First-principles data

compound & theory & remark & activation energy from the adsorbed reactant [eV] \\
\hline
surface reaction CHC(CF$_{3}$)O_ads → CC(CF$_{3}$)O_ads + H_ads on single-crystal Ru(0001) & optB88-vdW//rev-vdW-DF2 & the same calculation in rev-vdW-DF2 missed its lab check & 0.51 \\
CoCl* + * → Co* + Cl* on Si-terminated CoSi$_{2}$(111), with * a surface site & RPBE//rev-vdW-DF2 & - & 0.52 \\